Computed values

vdW-DF-C09 run on SrCaPt2SiGe5 (space group Amm2) (remark: doubtful: it includes the strain energy of another functional's geometry) finished: ΔH_mix relative to Sr2Pt2SiGe5 (Amm2) and Ca2Pt2SiGe5 (Amm2) = 0.469 meV/atom